DFT results

We ran DFT-r2SCAN on an O atom (bonded to 2 In and 1 Ga; 3.35 Å from the defect) at interstitial H (charge +1; as a hydroxyl; nearest metals Ga at 2.3 Å, Ga at 2.6 Å, In at 2.7 Å, Ga at 2.9 Å and Ga at 3.1 Å) in amorphous InGaZnO4 of low density (4.75 g/cm³) (remark: not checked against measurements; a learned potential made the glass; includes a lasting rearrangement of the glass; without the cell's charged background, about 0.2 eV higher per unit of positive charge; with the core hole its sign may differ) and found that its initial-state oxygen 1s core-electron binding energy minus its mean value in the film without defects is 0.06 eV and its initial-state O 1s core-level binding energy shift relative to the same atom in the defect-free structure is -0.09 eV.